DFT results

rock-salt zinc telluride in Fm-3m was studied in GGA-PBEsol, where its formation energy equals -0.2 eV per atom. As measured, ZnTe (F-43m) has a formation enthalpy of -117.6 kJ/mol, or -0.6094 eV/atom.

Within r²SCAN, monoclinic TaVIr10 in C2/m is found to have a formation energy of -0.4 eV per atom.